DFT results

La2Rh2Sn(010) surface [C2/c]; DFT (r2SCAN); γ_surf: 0.94 J m⁻²
BiScTe3(11-20) surface [R3m]; DFT (r2SCAN); γ_surf: 0.51 J m⁻²
InSiSe3 [R-3], (0001) surface; r2SCAN+rVV10; γ_surf: 0.14 J m⁻²
scheelite-type silver(I) perrhenate(211) surface; r2SCAN+rVV10; γ_surf: 0.52 J m⁻²
BaPtZn2(001) surface [Cmcm]; DFT (r2SCAN); γ_surf: 0.70 J m⁻²
In2Bi [P63/mmc], (10-12) surface; r2SCAN+rVV10; γ_surf: 0.48 J m⁻²
As3PSn2Zn2(40-1) surface [C2]; r2SCAN+rVV10 (remark: may be polar); γ_surf: 0.93 J m⁻²
Cs4IrO5 [I4], (110) surface; DFT (r2SCAN) (remark: perhaps lowered by a distortion); γ_surf: 0.37 J m⁻²
Pd9Te4(10-1) surface [P21/c]; DFT (r2SCAN); γ_surf: 0.76 J m⁻²
Ag4Zn2Zr3(132) surface [Cccm]; r2SCAN+rVV10; γ_surf: 1.73 J m⁻²
YAgSb2 [P4/nmm], (113) surface; DFT (r2SCAN); γ_surf: 0.81 J m⁻²
Ag2GeHgSe4(101) surface [I-4]; DFT (r2SCAN); γ_surf: 0.24 J m⁻²
Ge3O12Sb4(332) surface [I-43d]; DFT (r2SCAN) (remark: perhaps lowered by a distortion); γ_surf: 0.90 J m⁻²
Zr2CuSi4 [Cmcm], (170) surface; DFT (r2SCAN); γ_surf: 1.69 J m⁻²
BeNi3Sc2(0001) surface [P63/mmc], spin-paired calculation; DFT (r2SCAN); γ_surf: 1.95 J m⁻²
B2CaGeO6(01-12) surface [R-3]; DFT (r2SCAN); γ_surf: 1.06 J m⁻²